| Formula | Symmetry | Case | Method | Remark | Result | experimental value |
|---|---|---|---|---|---|---|
| Al6AsSb5 | Pm, #6 | - | DFT (PBEsol) | - | computed band gap 0.67 eV | - |
| Pd2Pt3 | R-3m, #166 | - | DFT (PBEsol) | doubtful: it includes the strain energy of another functional's geometry | energy of formation -0.01 eV per atom | - |
| Li3PSeS3 | Ama2, #40 | - | DFT (PBE) | doubtful | mean electron mass 1.08 electron masses | - |
| Ag2MnV3O8 | R3m, #160 | - | SevenNet-0 (machine-learned potential) | not the ground state | shear modulus (Hill average) 16.36 GPa; Young's modulus (Hill average) 45.51 GPa; elastic constant C11 126.0 GPa; elastic constant C12 62.37 GPa; elastic constant C13 43.26 GPa; elastic constant C33 89.75 GPa | - |
| HfNbC2 | P4/mmm, #123 | (001)-plane biaxial strain: +3% | DFT (PBE) | - | lowest optical phonon at the zone centre (negative if imaginary) 167.9 cm⁻¹ | - |
| A15 trivanadium silicide | Pm-3n, #223 | (111)-plane biaxial strain: +1% | revTPSS | - | density of states within about 0.2 eV of the Fermi level 1.478 states/eV per atom | - |
| ZrAsBr | - | ultrathin sheet | PET-MAD-S 1.6 (machine-learned potential) | - | lowest optical phonon at the zone centre (negative if imaginary) 92.89 cm⁻¹ | - |
| Mg3As2 (trimagnesium diarsenide) | Pn-3m, #224 | ε_biax = +2.4% in the (001) plane, all other strains zero | PBE0 | - | computed band gap 1.81 eV | unstrained Mg3As2 (cubic, Ia-3): band gap 2.6 eV |